DFT results

tetragonal (P42/nmc) Hf0.5Zr0.5O2 with Ge on 18.8% of the cation sites, stress-free, one quasi-random Hf13Zr13Ge6O64 cell
functional: r²SCAN+rVV10
remark: the tetragonal cell is distorted, and is tetragonal only on average
mean BEC of Ge: 4.18 e
mean BEC of Hf: 5.20 e
mean BEC of Zr: 5.30 e
mean BEC of O: -2.52 e

polar orthorhombic (Pca21) Hf0.5Zr0.5O2 with Ge on 6.25% of the cation sites, (111) film at +1% biaxial strain, one quasi-random Hf15Zr15Ge2O64 cell
functional: r²SCAN+rVV10
mean BEC of Ge: 4.43 e
mean BEC of Hf: 5.24 e
mean BEC of Zr: 5.31 e
mean BEC of O: -2.61 e